Q: What does r2SCAN+rVV10 give for a surface O atom (bonded to 3 Hf, and to W of the adsorbate; 1.1 Å below the adsorbate-free surface's top heavy atom) beside the adsorbed product of the step O-H* + WF6 → O-WF5* + HF on monoclinic HfO₂(1̄11) hydroxylated to 2.3 bridged and 2.3 terminal OH groups/nm² (θ = 0.76 nm⁻²) (remark: the product may have lower forms)?
A: The smallest bond length d(O–Hf) is 2.24 Å, the largest bonded O–Hf distance is 2.41 Å and the r(O_surf–W_ads) is 1.98 Å.